Crystal; System; Functional; Remark; Energy relative to the preferred form with site symmetry m [eV]; Average distance from Sn to its nearest neighbors [Å]; Shortest Sn nearest-neighbor distance [Å]; Longest Sn nearest-neighbor bond length [Å]; Sn off-centering distance [Å]
heavily doped InGaZnO4 (R3m) in which 3.1×10²¹ tin atoms per cm³ replace 25% of the zinc atoms; crystal with Ga and Zn in separate layers, periodic array of neutral dopants, at the undoped r2SCAN lattice, a competing form, site symmetry 3m; r²SCAN; not checked against measurements; 0.05; 2.177; 2.168; 2.205; 0.03